DFT results

DFT (PBEsol) gives a neutral N vacancy in willemite-II Si3N4 (I-43d) (28-atom cell) a total magnetic moment per cell of 1 Bohr magnetons and a largest on-site spin moment of 0.093 Bohr magnetons.

r2SCAN meta-GGA gives a C-for-N substitution (C(N)) (4-fold site) in AlBN2 (Pm) (1/16 substitution) a total magnetic moment per cell of 0.998 Bohr magnetons and a largest on-site spin moment of 0.349 Bohr magnetons.

DFT-LDA predicts that a neutral F interstitial defect (F(i)) in ferroelectric LiNbO3 (40-atom host supercell) has a total magnetic moment per cell of 1 Bohr magnetons and a largest on-site spin moment of 0.347 Bohr magnetons.

DFT (PBEsol) gives a neutral Sb-on-Te antisite (next to 2 Bi and 1 Sb) in a sheet of BiSbSTe2 (20-atom cell) (remark: doubtful: the moment doesn't fit the electron count, so bands are partly filled on this k-mesh) a total magnetic moment per cell of 0.664 Bohr magnetons and a largest on-site spin moment of 0.048 Bohr magnetons.

PBE+D3(BJ) predicts that In substituting for Pb in PbCdI4 (R-3m) (1 in 4) (remark: doubtful: the moment doesn't fit the electron count, so bands are partly filled on this k-mesh) has a total magnetic moment per cell of 0.778 Bohr magnetons and a largest on-site spin moment of 0.225 Bohr magnetons.

r2SCAN meta-GGA predicts that a neutral Zr self-interstitial (Zr(i)) in ordered BaZr0.5Ti0.5O3 (Fm-3m) (30-atom host supercell) (remark: doubtful) has a total magnetic moment per cell of 1.992 Bohr magnetons.

r2SCAN meta-GGA predicts that a neutral O-site vacancy (V(O)) (site 3 of 3) in ordered Hf0.25Ti0.75O2 (Cmmm) (24-atom host supercell) (remark: doubtful) has a total magnetic moment per cell of 2 Bohr magnetons and a largest on-site spin moment of 0.344 Bohr magnetons.

DFT-LDA predicts that a neutral In interstitial in InGa3S6 (R3) (30-atom cell) (remark: doubtful) has a total magnetic moment per cell of 0.000 Bohr magnetons and a largest on-site spin moment of 0.000 Bohr magnetons.